At the r²SCAN+rVV10 level, 6H-boron nitride shows a smallest vertical gap to the next band up among states near the conduction band edge of 0.12 eV, a minimum directional electron effective mass of 0.48 m0, a m*<sub>e</sub> along the heaviest axis of 1.58 m0, an energy separation between the CBM and the opposite-spin conduction band edge of 0.00 eV, a splitting between the lowest and next conduction bands at the conduction band minimum of 0.38 eV and a smallest separation ΔE<sub>min</sub> to the next band for near-edge hole states of 0.00 eV.